* gas-phase dissociative electron attachment e⁻ + MoCp(NH2)2 → Mo(NH2)2⁻ + Cp: PBE0-D3(BJ)//ωB97X-D3(BJ) (remark: not checked against measurements; a ground state's spin is unsure) thermochemical threshold Eth(0 K) 3.04 eV